ordered BaZr0.5Ti0.5O3 [Fm-3m] by PBEsol+U (remark: doubtful: it includes the strain energy of another functional's geometry) → ΔE (vs. P4/mmm phase) -10.99 meV per atom
InAu [Cmmm] by DFT-PBEsol (remark: doubtful: it includes the strain energy of another functional's geometry) → ΔE (vs. P4/mmm phase) -11.41 meV per atom
ordered PbHf0.5Ti0.5O3 [P4mm] by SCAN (remark: doubtful: it includes the strain energy of another functional's geometry) → ΔE (vs. P4/mmm phase) -35.95 meV per atom
ordered Mg0.5Zn0.5O [R-3m] by vdW-DF-cx → ΔE (vs. P4/mmm phase) 5.20 meV per atom
TiSnSr2O6 [Fm-3m] by SevenNet-l3i5 (machine-learned potential) → ΔE (vs. P4/mmm phase) -8.53 meV per atom
FeNi [R-3m] by SevenNet-l3i5 (machine-learned potential) → ΔE (vs. P4/mmm phase) 64.15 meV per atom
Sr2ZrTiO6 [Fm-3m] by PBEsol+U → ΔE (vs. P4/mmm phase) -13.66 meV per atom
Pb2ZrTiO6 [P4/mmm], started as Cmmm by AM05 → ΔE (vs. P4/mmm phase) 0.00 meV per atom
ZnAg [P4/mmm], started as Cmmm by DFT-PBE (remark: doubtful: it includes the strain energy of another functional's geometry) → ΔE (vs. P4/mmm phase) 0.67 meV per atom
PtNi [Pm-3m] by WC (remark: doubtful: it includes the strain energy of another functional's geometry) → ΔE (vs. P4/mmm phase) 87.16 meV per atom